DFT results

Q: What does DFT (r2SCAN) give for As8AuNi3 (R-3, no. 148)?
A: The per-atom electron population of the occupied As(4p) states is 3.4 and the EF-referenced center of mass of the occupied As 4p partial DOS is -3.84 eV.

Q: What does DFT (r2SCAN) give for LiNbO3-type ZnGeO3 (R3c)?
A: The per-atom electron population of the occupied Zn(3d) states is 9.9, the occupied Zn 3d band center relative to the valence band maximum is -4.25 eV, the per-atom electron population of the occupied Ge(4s) states is 0.6, the occupied Ge 4s band center relative to the valence band maximum is -8.12 eV, the per-atom electron population of the occupied Ge(4p) states is 1.0 and the occupied Ge 4p band center relative to the valence band maximum is -5.25 eV.

Q: What does DFT (r2SCAN) give for Ba6Sc2Al4O15 (P2/c)?
A: The per-atom electron population of the occupied Ba(5p) states is 5.9, the occupied Ba 5p band center relative to the valence band maximum is -10.39 eV, the per-atom electron population of the occupied Sc(3d) states is 1.2, the occupied Sc 3d band center relative to the valence band maximum is -2.33 eV, the per-atom electron population of the occupied Al(3p) states is 0.8 and the occupied Al 3p band center relative to the valence band maximum is -2.66 eV.

Task: estimate the DFT (r2SCAN) result for F8Pb2Sn (C2/m, no. 12).
Answer: per-atom electron population of the occupied Sn(5p) states 0.7, occupied Sn 5p band center relative to the valence band maximum -4.35 eV, per-atom electron population of the occupied F(2p) states 5.6 and occupied F 2p band center relative to the valence band maximum -2.73 eV

Task: estimate the r²SCAN+rVV10 result for Y4BiSe2 (Cmcm).
Answer: per-atom electron population of the occupied Se(4p) states 4.5 and EF-referenced center of mass of the occupied Se 4p partial DOS -5.17 eV

Q: What does r²SCAN+rVV10 give for BaMgPRu (P4/nmm, no. 129)?
A: The per-atom electron population of the occupied Ba(5p) states is 6.0, the EF-referenced center of mass of the occupied Ba 5p partial DOS is -14.08 eV, the per-atom electron population of the occupied Ru(4d) states is 7.6, the EF-referenced center of mass of the occupied Ru 4d partial DOS is -2.84 eV, the per-atom electron population of the occupied P(3p) states is 3.8 and the EF-referenced center of mass of the occupied P 3p partial DOS is -4.25 eV.

Q: What does DFT (r2SCAN) give for Ge2HfSc2 (P4/mbm, no. 127)?
A: The per-atom electron population of the occupied Sc(3d) states is 1.9, the EF-referenced center of mass of the occupied Sc 3d partial DOS is -1.59 eV, the per-atom electron population of the occupied Hf(5d) states is 3.0, the EF-referenced center of mass of the occupied Hf 5d partial DOS is -1.53 eV, the per-atom electron population of the occupied Ge(4s) states is 1.4 and the EF-referenced center of mass of the occupied Ge 4s partial DOS is -8.67 eV.

Task: estimate the r²SCAN+rVV10 result for Ba5O2Sb2 (P4/mmm, no. 123).
Answer: per-atom electron population of the occupied O(2p) states 5.3 and occupied O 2p band center relative to the valence band maximum -2.49 eV

Task: estimate the r²SCAN+rVV10 result for C9H3Cl4NO2 (P2_12_12_1, no. 19).
Answer: per-atom electron population of the occupied C(2p) states 2.4, occupied C 2p band center relative to the valence band maximum -5.12 eV, per-atom electron population of the occupied H(1s) states 0.7, occupied H 1s band center relative to the valence band maximum -5.26 eV, per-atom electron population of the occupied O(2p) states 4.5 and occupied O 2p band center relative to the valence band maximum -3.43 eV

Q: What does DFT (r2SCAN) give for Tm2Si2O7 (C2/m)?
A: The per-atom electron population of the occupied Tm(5d) states is 1.1, the occupied Tm 5d band center relative to the valence band maximum is -2.78 eV, the per-atom electron population of the occupied Si(3p) states is 0.9, the occupied Si 3p band center relative to the valence band maximum is -3.94 eV, the per-atom electron population of the occupied O(2p) states is 5.1 and the occupied O 2p band center relative to the valence band maximum is -2.23 eV.

Q: What does DFT (r2SCAN) give for Ca3Ni6P5 (Pmmn)?
A: The per-atom electron population of the occupied Ni(3d) states is 8.9, the EF-referenced center of mass of the occupied Ni 3d partial DOS is -2.27 eV, the per-atom electron population of the occupied P(3p) states is 4.1 and the EF-referenced center of mass of the occupied P 3p partial DOS is -4.23 eV.

Task: estimate the r²SCAN+U result for NaFe(SO4)F·2H2O (P2_1/m, no. 11).
Answer: per-atom electron population of the occupied O(2p) states 5.0, occupied O 2p band center relative to the valence band maximum -5.09 eV, per-atom electron population of the occupied F(2p) states 5.8 and occupied F 2p band center relative to the valence band maximum -5.37 eV

Task: estimate the r²SCAN+U+rVV10 result for Rb3Ag2FeCl9 (P-3m1).
Answer: per-atom electron population of the occupied Cl(3p) states 5.6 and EF-referenced center of mass of the occupied Cl 3p partial DOS -2.77 eV

Task: estimate the r²SCAN+rVV10 result for BBiRaS4 (C2/m, no. 12).
Answer: per-atom electron population of the occupied Bi(6s) states 1.9, occupied Bi 6s band center relative to the valence band maximum -9.79 eV, per-atom electron population of the occupied Bi(6p) states 2.2, per-atom electron population of the occupied B(2p) states 2.3, per-atom electron population of the occupied S(3p) states 4.7 and occupied S 3p band center relative to the valence band maximum -1.93 eV

Q: What does DFT (r2SCAN) give for Pt3Sc4Sn (R-3m, no. 166)?
A: The per-atom electron population of the occupied Sn(5p) states is 3.2 and the EF-referenced center of mass of the occupied Sn 5p partial DOS is -3.28 eV.

Q: What does DFT (r2SCAN) give for BaRhZn3 (Imma)?
A: The per-atom electron population of the occupied Ba(5p) states is 6.0, the EF-referenced center of mass of the occupied Ba 5p partial DOS is -14.13 eV, the per-atom electron population of the occupied Rh(4d) states is 8.9, the EF-referenced center of mass of the occupied Rh 4d partial DOS is -2.41 eV, the per-atom electron population of the occupied Zn(3d) states is 10 and the EF-referenced center of mass of the occupied Zn 3d partial DOS is -7.20 eV.